Computed values

Calculations on CaKRbSe4Zn2 in Cm with SevenNet-l3i5+D3(BJ) (machine-learned potential) yield a formation energy from the elements of -1.21 eV atom⁻¹.